Computed values

1. cubic Co2MnSi(110)/rhombohedral TiNb3O6(10-11) stack: r2SCAN+rVV10 with HSE06 band edges (remark: this method failed a lab check: a barrier's change between two metals on one substrate) barrier height Φ_Bn 0.728 eV, barrier height Φ_Bp 0.620 eV
2. europium/Cd2SeTe(001) interface: r2SCAN with HSE06 band edges (remark: this method failed a lab check: a barrier's change between two contacts on one III–V crystal; this method failed a lab check: a barrier's change between two nitrides or other such compounds on Si or Ge) barrier height Φ_Bn -0.530 eV, barrier height Φ_Bp 1.63 eV
3. RuAl(110) on KCl(110) (rock salt structure): r2SCAN+rVV10 with HSE06 band edges barrier height Φ_Bn 2.40 eV
4. orthorhombic nickel germanide (011)/orthorhombic InGaN2(110) [wurtzite (10-10)] stack: r2SCAN+rVV10 with HSE06 band edges (remark: this method failed a lab check: a barrier's change between two metals on one substrate) barrier height Φ_Bn -0.132 eV, barrier height Φ_Bp 1.73 eV
5. molybdenum disilicide/beryllium telluride (110) interface: r2SCAN with HSE06 band edges (remark: this method failed a lab check: a barrier's change between two contacts on one III–V crystal; this method failed a lab check: a barrier's change between two nitrides or other such compounds on Si or Ge) barrier height Φ_Bn 1.79 eV, barrier height Φ_Bp 0.620 eV
6. ruthenium(10-10)/1L zirconium triselenide: r2SCAN+rVV10 with HSE06 band edges (remark: the sheet didn't stay whole; this method failed a lab check: a barrier's change between two contacts, against spectra) barrier height Φ_Bn 0.251 eV, barrier height Φ_Bp 0.973 eV
7. tetragonal tin(110)/hexagonal molybdenum disulfide (0001) stack: r2SCAN+rVV10 with HSE06 band edges (remark: this method failed a lab check: a barrier's change between two metals on one substrate) barrier height Φ_Bn 0.634 eV, barrier height Φ_Bp 0.812 eV
8. cubic gold(110)/tetragonal actinium oxybromide (001) stack, coincidence cell 2: r2SCAN+rVV10 with HSE06 band edges (remark: this method failed a lab check: a barrier's change between two metals on one substrate) barrier height Φ_Bn 2.42 eV, barrier height Φ_Bp 2.76 eV
9. NiSi on GaAs(001): r2SCAN with HSE06 band edges (remark: this method failed a lab check: a barrier's change between two contacts on one III–V crystal; this method failed a lab check: a barrier's change between two nitrides or other such compounds on Si or Ge) barrier height Φ_Bn 0.519 eV, barrier height Φ_Bp 0.706 eV
10. Zr5Ge3/germanium(110) interface: r2SCAN with HSE06 band edges barrier height Φ_Bn 0.554 eV, barrier height Φ_Bp 0.0989 eV
11. monoclinic Ta2Se3(10-1)/cubic scandium fluoride (110) stack: r2SCAN+rVV10 with HSE06 band edges (remark: this method failed a lab check: a barrier's change between two metals on one substrate) barrier height Φ_Bn 2.47 eV, barrier height Φ_Bp 6.32 eV
12. hexagonal Ti2AlC(0001)/tetragonal tungsten trioxide (001) stack: r2SCAN+rVV10 with HSE06 band edges (remark: this method failed a lab check: a barrier's change between two metals on one substrate) barrier height Φ_Bn -1.00 eV, barrier height Φ_Bp 2.67 eV
13. tantalum nitride (10-11) (P-62m)/orthorhombic bismuth metasilicate (100) stack: r2SCAN+rVV10 with HSE06 band edges (remark: this method failed a lab check: a barrier's change between two metals on one substrate) barrier height Φ_Bn 0.769 eV, barrier height Φ_Bp 2.97 eV
14. cubic scandium arsenide (100)/orthorhombic Bi2GeO5(110) stack, coincidence cell 2: r2SCAN+rVV10 with HSE06 band edges (remark: this method failed a lab check: a barrier's change between two metals on one substrate) barrier height Φ_Bn 0.426 eV, barrier height Φ_Bp 3.11 eV
15. cubic titanium nitride (100)/tetragonal calcium peroxide (001) stack: r2SCAN+rVV10 with HSE06 band edges (remark: this method failed a lab check: a barrier's change between two metals on one substrate) barrier height Φ_Bn 1.45 eV, barrier height Φ_Bp 3.66 eV
16. Fm-3m Cu(100) on Ia-3 AgSbF6(110): r2SCAN+rVV10 with HSE06 band edges (remark: this method failed a lab check: a barrier's change between two metals on one substrate) barrier height Φ_Bn 1.16 eV, barrier height Φ_Bp 2.17 eV